| compound | space group | system | theory | remark | work function [eV] |
|---|---|---|---|---|---|
| Pt2Rh7 | P-31m, #162 | (0001) face, t_film = 6.6 Å | GGA-PBEsol | - | 5.29 |
| InTi4 | - | (010)-oriented film, ~8 Å slab cut parallel to {001} of the tetragonal parent structure, with Al occupying the outermost In sites | HSE | doubtful | 3.74 |
| Ti5ZnSb2 | I4/mcm | (101) surface, 11.4 Å film | r²SCAN+SOC | - | 3.76 |
| MoReSe4 | Pmmn, #59 | isolated sheet, 1L nanosheet | HISS | - | 4.68 |
| AgCuSr | P-6m2, #187 | (11-20) face, t_film = 8.9 Å | HSE | - | 3.11 |
| AsCaNNi | P4/nmm, #129 | (100) face, t_film = 5.5 Å | HSE | - | 3.12 |
| NbSnTiV | F-43m, #216 | (110) face, t_film = 4.5 Å | GGA-PBEsol | - | 4.28 |
| AuBa2Mg | R3m, #160 | (11-20) face, t_film = 4.7 Å | GGA-PBEsol | - | 2.58 |